Crystal	Symmetry	System	Method	Electronic density of states near the Fermi level (within about 0.4 eV) [states/eV per atom]
hexagonal Al9 Ba1 Fe2	P6/mmm	neutral oxygen interstitial, simulation box of 24 atoms	LDA	0.456